Computed values

When Cu3La4O4S4 in No. 121 is calculated with DFT (r2SCAN), the magnetization M is 0.0 μB/atom. We ran DFT (PBEsol) on Zr4Zn2O in C2/m and found that its magnetization M is 0.0 μB/atom. In the lab, AlTiFe2 (phase not stated) shows a saturation moment per atom of 0.0275 μB (4.2 K). We ran DFT (r2SCAN) on AlTiFe2 in No. 225 and found that its magnetization M is 0.2 μB/atom. We ran rev-vdW-DF2 on NaCl·H2O in No. 51 and found that its magnetization M is 0.0 μB/atom.